Calculated properties

- half-Heusler MgCuBi [F-43m], (110) surface, 9.0 Å film: DFT (PBEsol) work function 3.89 eV
- (110) B2 AlNi surface [Pm3̄m], film thickness 4.1 Å: DFT (PBE) surface energy 1.64 J/m2
- (112̄0) RbO₃Cl surface [R3m], film thickness 12.1 Å: HSE06@PBE ionization energy 7.46 eV
- ZnSiO₃ [R32], neutral V_Zn defect, cell size N_atoms = 40: DFT (PBEsol) (remark: doubtful: the moment doesn't fit the electron count, so bands are partly filled on this k-mesh) net spin moment of the cell 1.802 μB, largest spin moment on one atom 0.172 μB
- MgCaSiCO₆ [R3]: DFT-LDA mean electron effective mass 0.75 m_e
- GeSi5 [I-4m2], neutral Si vacancy (site 1 of 3), 30-atom cell: DFT (PBE) (remark: doubtful: the moment doesn't fit the electron count, so bands are partly filled on this k-mesh) calculated gap between filled and empty levels 0.000 eV
- ordered Sn₀.₇₅Si₁.₂₅GeC [P3m1]: TPSS density of states within about 0.4 eV of the Fermi level 0.157 states/eV per atom
- ordered Sn₀.₅Si₀.₅O₂ [Pnc2]: r2SCAN meta-GGA (remark: doubtful: it includes the strain energy of another functional's geometry) formation energy -2.27 eV/atom
- Pb₃SnSe₄ [Pm3̄m]: DFT (PBEsol) lattice constant a 6.069 Å
- zinc-blende ZnS, N_S defect, x_N = 25%: PW91 (remark: doubtful) net spin moment of the cell 0.248 μB, largest spin moment on one atom 0.042 μB
- MoNbS₃Se [P3m1], As_Se defect, 1-in-4 replacement: DFT-LDA density of states within about 0.4 eV of the Fermi level 0.406 states/eV per atom
- (112̄0) TaHfN₂ surface [P6̄m2], film thickness 4.6 Å: DFT (PBE) density of states within about 0.2 eV of the Fermi level 0.719 states/eV per atom
- (112̄0) ZnMg₂S₃ surface [P3̄m1], film thickness 3.6 Å: HSE06@PBE ionization energy 6.22 eV
- Zn2CdO3 [Cmc21], (100) surface, 5.1 Å film: DFT (PBE) mean distance to the nearest neighbour 1.945 Å, distance between the film's outermost nuclei 3.646 Å, shortest distance between two atoms 1.867 Å
- Sn₂ZrSe₅S, nanosheet: WC (remark: doubtful: it includes the strain energy of another functional's geometry) energy of mixing from ZrSn2S6 and ZrSn2Se6 as such sheets -11.03 meV/atom
- gamma-HMnO₂: mBJ (remark: not the ground state) largest spin moment on one atom 3.649 μB
- CdBa₃F₈ [Pm], neutral V_F defect (site 6 of 8), 24-atom supercell, referenced to the pure elements: PW91 (remark: doubtful: it includes the strain energy of another functional's geometry) formation energy 5.62 eV
- zinc-blende CdS [F-43m], (110) surface, 6.2 Å film: DFT (PBEsol) calculated band gap 1.72 eV; vs experimental value: bulk CdS (sphalerite, F-43m): band gap = 2.42 eV (298 K)
- Al₃Sb₂P [I4̄m2]: PET-OMAD-S (machine-learned potential) volume 25.9 Å³/atom
- (001) NbYO₄ surface [P2/c], film thickness 10.5 Å: HSE06@PBE ionization energy 8.40 eV
- B33 NiHf [Cmcm]: DFT (PBEsol) density of states within about 0.2 eV of the Fermi level 0.634 states/eV per atom, mean Fermi velocity 3.289 10⁵ m/s
- AlGa₅Sb₆ [P3m1], neutral Alᵢ defect, cell size N_atoms = 36: HSE06 hybrid DFT (remark: doubtful: the moment doesn't fit the electron count, so bands are partly filled on this k-mesh) net spin moment of the cell 0.510 μB, largest spin moment on one atom 0.025 μB
- (112̄0) PbSi₉ surface [R3m], film thickness 4.0 Å: DFT-LDA density of states at the Fermi level 0.228 states/eV per atom
- Si₄CGe₃ [Pm], S_C defect (site 2 of 2), 1-in-4 replacement: MACE-MPA-0 (machine-learned potential) substitution energy -1.59 eV